Calculations on In4Sb3As (space group P-43m) with r2SCAN with spin-orbit coupling yield an E_inv (r2SCAN, negative for inverted bands) of -0.22 eV.
With r2SCAN with spin-orbit coupling, we obtain for Bi2Sn3Se6 (space group R-3m) an E_inv (r2SCAN, negative for inverted bands) of 0.16 eV.
With r2SCAN with spin-orbit coupling, we obtain for Hg3BeTe4 (space group I-42m) an E_inv (r2SCAN, negative for inverted bands) of 0.29 eV.
With r2SCAN with spin-orbit coupling, we obtain for tetradymite-type Bi2Te2Se an E_inv (r2SCAN, negative for inverted bands) of -0.25 eV.